[r2SCAN+rVV10] Ruddlesden-Popper Ba3S7Zr2 (P42/mnm): bulk modulus K = 66 GPa
[r2SCAN+rVV10] BiN9 (P-1): bulk modulus K = 26 GPa
[r2SCAN+rVV10] AuS2Sb (C2/c): bulk modulus K = 18 GPa
[r2SCAN] Ni9Ga2Ge (P4/mmm): bulk modulus K = 207 GPa
[r2SCAN+U] BiCrO6Sn (P42nm): bulk modulus K = 192 GPa
[r2SCAN] MoRh4Ti5 (P4/mmm): bulk modulus K = 199 GPa
[r2SCAN] Au3GaBi2 (Imm2): bulk modulus K = 82 GPa
[r2SCAN] AlFe3Ta2 (P63/mmc): bulk modulus K = 188 GPa